With SevenNet-l3i5 (machine-learned potential), we obtain for orthorhombic NiCo$_{4}$Ru$_{3}$ [#38] a G$_{H}$ of 79.02 GPa and a Young's modulus (Voigt–Reuss–Hill average) of 212.1 GPa.
With DFT-r2SCAN, we obtain for tetragonal Ga$_{2}$InP$_{2}$As [#119] an average volume per atom of 23.0 Å^3/atom.
With DFT-PBE, we obtain for monoclinic CoTiLiNaO$_{4}$ [#8] (applied [001]–[010] shear of +4.5%) (remark: doubtful) a magnetization M of 0.38 Bohr magnetons per atom.
Calculations on monoclinic Ta$_{2}$ZrN$_{3}$ [#12] (external pressure of 2.5 GPa) with PET-MAD-S 1.6 (machine-learned potential) yield an average volume per atom of 11.1 Å^3/atom.
Calculations on tetragonal Au$_{4}$LaRbO$_{8}$ [#82] with SCAN yield a theoretical band-gap energy of 2.00 eV.
With DFT-PBEsol, we obtain for monoclinic SnGe$_{3}$Si$_{2}$N$_{8}$ [#6] (+2.4% [100] uniaxial strain, lateral dimensions fixed) an avg. NN distance r$_{NN}$ of 1.811 angstrom, a smallest first-neighbour distance of silicon of 1.752 angstrom and a largest Si–ligand distance in the first coordination shell of 1.817 angstrom.
With DFT-PBE, we obtain for a sheet of InGaSe2 (-0.75% biaxial strain in its plane) an electron effective mass of 0.16 m₀.
With DFT (LDA), we obtain for Pb2ZrTiO6 [Pmm2] (-1.2% biaxial strain in the (010) plane) (remark: doubtful) an electron effective mass of 0.84 m₀.
With DFT-PBE, we obtain for TiAlO3 [R3c] a density of states within about 0.2 eV of the Fermi energy of 0.484 states/eV per atom, a spin polarization near the Fermi level of 99.96 % and a maximum local spin moment of 0.883 μB.
Calculations on In2ClI [Amm2] (+1.2% biaxial strain in the (001) plane) with rVV10 yield a theoretical band-gap energy of 1.13 eV.
Calculations on tetragonal BiZn$_{2}$ [#141] with DFT-PBEsol yield a formation energy of 0.17 eV/atom.
Calculations on orthorhombic Zr$_{2}$SiGe [#71] with DFT-r2SCAN yield a formation energy of -0.60 eV/atom.
Calculations on rhombohedral GeBiSbSe$_{4}$ [#160] (ε$_{biax}$ = -0.75% in the (0001) plane) with DFT (LDA) yield a density of states within about 0.2 eV of the Fermi energy of 0.375 states/eV per atom.
With DFT-PBE, we obtain for LaBiAl2O6 [I-42m] a density ρ of 7.479 g/cm³, an avg. NN distance r$_{NN}$ of 2.035 angstrom, a cell parameter a of 5.367 angstrom, a c-axis lattice parameter of 7.675 angstrom and an average Bi-site bond length (4 nearest neighbors) of 2.477 angstrom.
Calculations on rhombohedral Ge$_{3}$C [#160] with DFT-PBE yield a density of states within about 0.2 eV of the Fermi energy of 0.157 states/eV per atom and an average Fermi velocity of 4.393 10⁵ m/s.
With PET-MAD-S 1.6 (machine-learned potential), we obtain for orthorhombic Zn$_{3}$Cd$_{3}$C$_{2}$S$_{2}$ [#35] a formation energy of 0.21 eV/atom.